Li4SeO5 in No. 15, O_i by r2SCAN with HSE06 band edges (remark: further charges may be stable) => ZPL for capture of a valence-band hole (initial charge state -2) 2.95 eV
CaGe4O9 in No. 5, V_Ge, Wyckoff site 4c, atomic coordinates 0.22, 0.29, 0.32 by r2SCAN with HSE06 band edges (remark: further charges may be stable) => ZPL for capture of a valence-band hole (initial charge state -1) 2.84 eV, reorganisation energy λ for hole capture by a centre of charge -1 1.84 eV, mean phonon energy ħω for hole capture at q = -1 39 meV, lower limit of the Huang-Rhys parameter for hole capture at q = -1 47.5, classical NMP hole-capture barrier (initial charge state -1) 0.14 eV, free-to-bound emission peak (radiative hole capture, initial q = -1) 1.00 eV
ZnWO3F2 in No. 63, W_Zn by r2SCAN with HSE06 band edges (remark: further charges may be stable) => ZPL for capture of a valence-band hole (initial charge state +3) 2.98 eV, reorganisation energy λ for hole capture by a centre of charge +3 1.82 eV, mean phonon energy ħω for hole capture at q = +3 52 meV, classical NMP hole-capture barrier (initial charge state +3) 0.19 eV, free-to-bound emission peak (radiative hole capture, initial q = +3) 1.16 eV, FWHM at 300 K of the luminescence from hole capture by a centre of charge +3 0.83 eV
wurtzite GaN, Eu_Ga by r2SCAN with HSE06 band edges => ZPL for capture of a valence-band hole (initial charge state -1) 2.63 eV, reorganisation energy λ for hole capture by a centre of charge -1 0.44 eV, mean phonon energy ħω for hole capture at q = -1 71 meV, free-to-bound emission peak (radiative hole capture, initial q = -1) 2.19 eV, FWHM at 300 K of the luminescence from hole capture by a centre of charge -1 0.44 eV
K2ZrGe2O7 in No. 15, Nb_Zr by r2SCAN with HSE06 band edges => ZPL for capture of a valence-band hole (initial charge state 0) 4.34 eV, reorganisation energy λ for hole capture by a centre of charge 0 0.96 eV, mean phonon energy ħω for hole capture at q = 0 84 meV, lower limit of the Huang-Rhys parameter for hole capture at q = 0 11.4, classical NMP hole-capture barrier (initial charge state 0) 2.96 eV, free-to-bound emission peak (radiative hole capture, initial q = 0) 3.37 eV
LiVO2(TeO3) in No. 19, Co_Li by r2SCAN with HSE06 band edges (remark: further charges may be stable) => ZPL for capture of a valence-band hole (initial charge state 0) 2.74 eV, reorganisation energy λ for hole capture by a centre of charge 0 1.12 eV, mean phonon energy ħω for hole capture at q = 0 59 meV, lower limit of the Huang-Rhys parameter for hole capture at q = 0 19.0, classical NMP hole-capture barrier (initial charge state 0) 0.58 eV, free-to-bound emission peak (radiative hole capture, initial q = 0) 1.61 eV
Mg3SeS2 in No. 71, Se_i by r2SCAN with HSE06 band edges => zero-phonon line (ZPL) for electron capture at q = +1 2.53 eV, relaxation energy for electron capture in charge state +1 0.47 eV, mean phonon energy of the q → q − 1 electron-capture transition with q = +1 39 meV, E_em (radiative e⁻ capture, initial charge +1) 2.06 eV, emission FWHM at 300 K for electron capture in charge state +1 0.40 eV
LuNbO4 in No. 13, Nb_i by r2SCAN with HSE06 band edges => ZPL for capture of a valence-band hole (initial charge state +3) 2.51 eV, reorganisation energy λ for hole capture by a centre of charge +3 0.82 eV, mean phonon energy ħω for hole capture at q = +3 52 meV, lower limit of the Huang-Rhys parameter for hole capture at q = +3 15.6, classical NMP hole-capture barrier (initial charge state +3) 0.87 eV, free-to-bound emission peak (radiative hole capture, initial q = +3) 1.69 eV
zinc-blende GaSb, Sb_Ga by HSE06 => zero-phonon line (ZPL) for electron capture at q = +2 0.50 eV, relaxation energy for electron capture in charge state +2 0.15 eV, mean phonon energy of the q → q − 1 electron-capture transition with q = +2 18 meV, E_em (radiative e⁻ capture, initial charge +2) 0.35 eV, emission FWHM at 300 K for electron capture in charge state +2 0.21 eV